DFT results

Compound, Case, Theory, Shortest bond from adsorbate F to surface Ti [Å], Shortest bond from adsorbate H to surface O [Å]
HF on the bare (110) surface of rutile TiO2, "coverage 0.87 per nm², reacted: split into F (on Ti) and H (on O), 1 F-H bond opened", r2SCAN+rVV10, 1.78, 0.97